Relaxed structures from a DFT study of the reaction O-Ni(EtCp)* + H2O → O-Ni(OH)* + EtCpH (co-reactant's ligand exchange; following O-H* + Ni(EtCp)2 → O-Ni(EtCp)* + EtCpH; the grafted Ni is bonded to one O and one OH of the surface) on α-cristobalite SiO2(101) with 4.9 single silanols per nm²

They can include metastable forms and reference structures, such as a clean host or a free molecule. Learned potentials proposed many of the starting structures, and made any amorphous part.

A slab (H16NiO65Si32, net moment 2 μB), relaxed in r2SCAN+rVV10 with the first 40 atoms held:
114
Lattice="12.8567 0 0 -2.0524 12.6918 0 0 0 27.5" pbc="T T F"
H 7.08 2.814 6
H 3.353 5.987 6
H -0.375 9.16 6
H 8.755 12.333 6
H 1.73 0.184 6.474
H 10.859 3.357 6.474
H 7.132 6.53 6.474
H 3.405 9.703 6.474
O 5.86 1.102 7.332
O 2.133 4.275 7.332
O 11.262 7.448 7.332
O 7.535 10.621 7.332
Si 6.589 2.542 7.355
Si 2.862 5.715 7.355
Si -0.866 8.888 7.355
Si 8.264 12.061 7.355
Si 2.254 0.294 7.843
O 9.266 0.518 7.774
Si 11.383 3.467 7.843
O 5.539 3.691 7.774
Si 7.656 6.64 7.843
O 1.812 6.864 7.774
Si 3.929 9.813 7.843
O 10.942 10.037 7.774
O 0 2.816 7.898
O 9.129 5.989 7.898
O 5.402 9.162 7.898
O 1.675 12.335 7.898
Si 5.232 0.017 8.345
O 2.383 1.84 8.29
Si 1.505 3.19 8.345
O 11.512 5.013 8.29
Si 10.634 6.363 8.345
O 7.785 8.186 8.29
Si 6.907 9.536 8.345
O 4.058 11.358 8.29
O 7.806 2.577 8.414
O 4.078 5.75 8.414
O 0.351 8.923 8.414
O 9.48 12.096 8.414
Si 9.107 1.719 8.854
O 10.407 2.675 8.866
Si 5.379 4.895 8.853
O 6.681 5.85 8.862
Si 1.65 8.063 8.851
O 2.951 9.021 8.863
Si 10.78 11.236 8.854
O -0.775 12.194 8.864
O 5.207 0.665 9.824
O 1.527 3.83 9.824
O 10.658 7.009 9.821
O 6.93 10.195 9.818
O 1.462 7.45 10.332
O 10.582 10.655 10.347
O 8.927 1.144 10.36
O 5.209 4.338 10.361
O 9.216 5.346 11.243
O 5.467 8.53 11.212
Si 4.554 0.464 11.284
O 0.09 2.17 11.258
Si 0.862 3.595 11.271
Si 9.994 6.767 11.264
Si 6.269 9.933 11.258
O 1.735 11.738 11.336
O -0.167 4.8 11.592
O 8.969 7.969 11.598
O 5.244 11.136 11.618
O 3.578 1.687 11.663
Si 9.426 1.361 11.888
Si 5.685 4.569 11.893
Si 1.943 7.692 11.86
Si 11.087 10.851 11.877
O 10.891 0.751 12.145
O 3.418 7.079 12.112
O -0.308 10.219 12.093
O 7.15 3.945 12.157
O 2.076 9.26 12.176
O -1.648 12.419 12.244
O 5.791 0.512 12.345
O 9.517 2.923 12.267
O 5.819 6.138 12.262
Si 12.447 1.111 12.386
O 2.012 3.642 12.403
Si 8.701 4.311 12.386
O 11.153 6.794 12.391
Si 4.951 7.495 12.357
O 7.424 9.957 12.386
Si 1.23 10.622 12.422
Si -0.38 5.928 12.739
Si 8.749 9.094 12.745
Si 5.028 12.313 12.691
O 8.374 0.564 12.846
Si 3.349 2.823 12.812
O 0.896 6.916 12.823
O 10.021 10.085 12.831
O 4.627 3.819 12.85
O 8.943 4.985 13.849
O 5.155 8.225 13.806
O -0.18 1.766 13.858
O 1.467 11.148 13.906
O 4.604 11.612 14.148
H 0.717 1.713 14.215
H 9.855 4.955 14.172
O -0.739 5.219 14.161
H 6.05 8.167 14.17
O 8.385 8.382 14.164
H 4.824 10.673 14.242
O 3.039 2.196 14.261
H 8.783 7.525 14.35
H -0.278 4.405 14.386
H 3.796 1.865 14.814
Ni 2.673 12.114 14.796
H 5.912 1.42 15.415
O 5.047 1.02 15.541
